{"compound": "non-crystalline In–Ga–Zn oxide with [In]:[Ga]:[Zn] = 1:1:4", "system": "O atom (bonded to 2 In and 2 Zn; 3.56 Å from the defect) at interstitial H (charge -1; as a hydroxyl; nearest metals Ga at 2.5 Å, Zn at 2.7 Å, In at 2.8 Å, Ga at 3.4 Å and Zn at 3.6 Å)", "method": "LAK on r2SCAN geometries", "remark": "such values missed their lab check; a learned potential made the glass; metals trap two of the electrons, and in HSE06 such forms are almost never as stable as charge +1; includes a lasting rearrangement of the glass", "¹⁷O C_Q [MHz]": 2.29}
{"compound": "amorphous Ga2O3 (a-Ga2O3)", "system": "O atom (bonded to 3 Ga at 1.87 to 2.00 Å), pristine structure from quench run 1", "method": "r²SCAN", "remark": "such values missed their lab check; a learned potential made the glass", "¹⁷O C_Q [MHz]": 4.48, "EFG tensor asymmetry": 0.73}
{"compound": "non-crystalline In–Ga–Zn oxide with [In]:[Ga]:[Zn] = 2:1:3", "system": "O atom (bonded to 2 In and 2 Zn; 2.65 Å from the defect) at an O vacancy (charge +2; the missing O was bonded to 1 In, 1 Ga and 2 Zn; nearest metals Zn at 2.1 Å, Zn at 2.2 Å, In at 2.4 Å, Ga at 2.5 Å and In at 3.0 Å)", "method": "HSE06 on r2SCAN geometries", "remark": "such values missed their lab check; a learned potential made the glass", "¹⁷O C_Q [MHz]": 1.22}
{"compound": "amorphous In-Ga oxide (In:Ga = 3:1)", "system": "O atom (bonded to 3 In and 1 Ga at 1.92 to 2.34 Å), defect-free, quenched sample 4", "method": "HSE06 on r2SCAN geometries", "remark": "such values missed their lab check; a learned potential made the glass", "¹⁷O C_Q [MHz]": 2.95}
{"compound": "non-crystalline In–Ga–Zn oxide with [In]:[Ga]:[Zn] = 4:2:3", "system": "O atom (bonded to 2 In and 1 Zn; 3.25 Å from the defect) at interstitial H (charge -1; as H on metal; nearest metals Ga at 1.6 Å, Zn at 2.0 Å, In at 2.7 Å, Zn at 3.0 Å and Zn at 3.3 Å)", "method": "HSE06 on r2SCAN geometries", "remark": "such values missed their lab check; a learned potential made the glass; usually not the lowest form at this charge", "¹⁷O C_Q [MHz]": -5.95}
{"compound": "amorphous In2O3 (a-In2O3)", "system": "O atom (bonded to 4 In at 2.08 to 2.27 Å), pristine structure from quench run 4", "method": "r2SCAN with semicore states", "remark": "such values missed their lab check; a learned potential made the glass", "¹⁷O C_Q [MHz]": -2.88}
{"compound": "non-crystalline In–Ga–Zn oxide with [In]:[Ga]:[Zn] = 2:1:1", "system": "O atom (bonded to 1 In and 3 Zn; 3.12 Å from the defect) at an O vacancy (charge +2; the missing O was bonded to 2 In, 1 Ga and 1 Zn; nearest metals In at 2.1 Å, Zn at 2.4 Å, Ga at 2.4 Å, In at 2.7 Å and In at 3.5 Å)", "method": "r²SCAN", "remark": "such values missed their lab check; a learned potential made the glass; the structure isn't a minimum in HSE06", "¹⁷O C_Q [MHz]": -3.55, "EFG tensor asymmetry": 0.86}
{"compound": "a-InGaZnO4 (low density, 4.75 g/cc)", "system": "O atom (bonded to 2 Ga and 1 Zn; 3.60 Å from the defect) at interstitial H (charge -1; as a hydroxyl; nearest metals Ga at 2.4 Å, Zn at 2.6 Å, In at 2.8 Å, Zn at 3.3 Å and Zn at 3.4 Å)", "method": "r²SCAN", "remark": "such values missed their lab check; a learned potential made the glass; metals trap two of the electrons, and in HSE06 such forms are almost never as stable as charge +1; includes a lasting rearrangement of the glass; the sign means little, as η is near 1", "¹⁷O C_Q [MHz]": 4.48, "EFG tensor asymmetry": 0.98}